Calculated properties

Rh2InTe (P21/c) by DFT (r2SCAN) -> density of states at the Fermi level with spin-orbit coupling 0.30 per eV per atom
Y3MgRhIr2Zn2 (Amm2) by DFT (r2SCAN) -> density of states at the Fermi level with spin-orbit coupling 0.47 per eV per atom, cohesive energy including spin-orbit coupling 4.60 eV/atom